Within DFT (r2SCAN), monoclinic RhSr₂Se₃F (Pc) is found to have an E_form of -2.04 eV per atom.
Within DFT (r2SCAN), tetragonal Zr₃Si (I4̄) (NSP calculation) is found to have an E_form of -0.57 eV per atom. Experimentally, Zr3Si (P42/n) has a formation enthalpy of -52 kcal/mol (single crystal, 298.15 K).